Calculated properties

Compound, Symmetry, Case, Functional, Remark, Result
alpha-cristobalite GeO2, P41212, "(100) surface, 5.0 Å film", PBE0@PBE, -, ionization potential 10.19 eV
In2NSb, R3m, "(11-20) surface, 5.8 Å film", PET-OMAD-S (machine-learned potential), -, surface energy 0.35 J/m²
GeSc2Se2Te2, Imm2, "(010) surface, 5.7 Å film", PBE, doubtful: it includes the strain energy of another functional's geometry, surface energy 0.14 J/m²
In3AsP2, P4mm, -, PET-OMAD-S (machine-learned potential), -, volume 21.6 Å³ per atom
orthorhombic BaH2, -, "(100) surface, 9.9 Å film", vdW-DF-cx, doubtful: it includes the strain energy of another functional's geometry, surface energy 0.56 J/m²
VSnSe4, P2/m, "sheet, 1 layer", PBE+D3(BJ), -, work function 5.43 eV
TiAl4, C2/m, "(100) surface, 10.8 Å film", r2SCAN+rVV10, doubtful: it includes the strain energy of another functional's geometry, surface energy 1.68 J/m²
Ba3SrNb2O9, P-3m1, -, vdW-DF2, -, theoretical widest gap near the Fermi level 3.002 eV; theoretical gap between filled and empty levels 3.002 eV
3C-SiC, F-43m, "(110) surface, 6.2 Å film, hydrogen-capped", HSE06@PBE, -, ionization potential 5.77 eV
ordered Ga0.5Al0.5As0.75Sb0.25, R3m, "neutral antisite Al on the Ga sublattice (AlGa) (next to 4 As), 32-atom cell", PBE, -, mean outward shift of the defect site's first shell of neighbours -0.013 Å; largest shift of a host atom 0.017 Å
HfSn3O8, P2/m, "Ga substituting for Sn (site 2 of 2), 1 in 6", PBE, -, lattice constant a 4.829 Å; lattice constant b 3.208 Å; lattice constant c 9.647 Å; mean distance from the doped site to its 6 nearest neighbours 2.028 Å; change in volume per atom -1.524 %
Sc2In2GaN5, Cm, "neutral In-on-Sc antisite (site 1 of 2), 30-atom cell, from the pure elements", PBE, doubtful: it includes the strain energy of another functional's geometry, formation energy 4.52 eV
LaYNi2C4, Pmm2, "neutral Y vacancy (VY), 32-atom cell, from the pure elements", PET-MAD-S 1.6 (machine-learned potential), -, formation energy 3.24 eV
Ta3Ti, Fm-3m, "(110) surface, 7.0 Å film", r2SCAN, -, surface energy 2.38 J/m²
ordered Cd0.5Hg0.5Te, P-4m2, "neutral antisite Te on the Hg sublattice (TeHg), 32-atom cell, from the pure elements", PBE, -, formation energy 1.42 eV
MgCd2SeTe2, P3m1, "(11-20) surface, 4.5 Å film", PBEsol, -, electron affinity 3.38 eV
L12 PtNi3, Pm-3m, -, PBEsol, -, formation energy -0.07 eV per atom
CaMgSi, Pnma, "neutral antisite Mg on the Si sublattice (MgSi), 24-atom cell, from the pure elements", MACE-MPA-0 (machine-learned potential), -, formation energy 1.97 eV
Sn3PtS7Se, R3m, "neutral Pt-on-Sn antisite, 24-atom cell", r2SCAN, -, mean outward shift of the defect site's first shell of neighbours -0.167 Å; largest shift of a host atom 0.171 Å
ordered Hf0.5Zr0.5Si2, F222, -, PBE, -, density of states within about 0.4 eV of the Fermi level 0.330 states/eV per atom
Cd2SSe, R-3m, "(11-20) surface, 7.9 Å film", PBE, -, mean distance to the nearest neighbour 2.595 Å; distance between the film's outermost nuclei 6.502 Å; shortest distance between two atoms 2.555 Å
stranskiite (CuZn2As2O8), -, "(001) surface, 18.8 Å film", r2SCAN, -, largest spin moment on one atom 0.688 μB
W4Mo3, I4/mmm, "neutral W vacancy (next to 4 Mo and 4 W), 35-atom cell", PBEsol, -, density of states within about 0.4 eV of the Fermi level 0.555 states/eV per atom
CaSeS, Cc, "neutral Se vacancy (VSe), 24-atom cell", LDA, -, largest shift of a host atom 0.392 Å
WSO2, P4/mmm, -, SCAN, doubtful: it includes the strain energy of another functional's geometry, energy of mixing from WO3 and WS3 in the Pm-3m structure -0.833 meV/atom
ordered Sn0.4Ge0.6Se0.6Te0.4, Cm, "neutral Ge vacancy (VGe) (site 1 of 3), 30-atom cell, from the pure elements", MACE-MPA-0 (machine-learned potential), -, formation energy 0.21 eV
Ir2ZnSi2, P-3m1, "(0001) surface, 5.5 Å film", PBE, -, surface energy 1.21 J/m²
RbAuI3, C2/m, -, MS2, doubtful: it includes the strain energy of another functional's geometry, formation energy -0.81 eV per atom
Sb4SeS2Te3, Cm, -, PBEsol, -, energy of mixing from Sb4Se3Te3 and Sb4S3Te3 in the P-1 structure 0.179 meV/atom
GeP3, R-3m, "(10-11) surface, 5.1 Å film", PBEsol, -, surface energy 0.49 J/m²
2H-VS2, -, "sheet, 1 layer", PBE+D3(BJ), -, ionization potential 5.94 eV
trigonal Li2ZrF6, -, "(10-10) surface, 8.6 Å film", PBEsol, -, mean distance to the nearest neighbour 1.946 Å; distance between the film's outermost nuclei 7.169 Å; shortest distance between two atoms 1.872 Å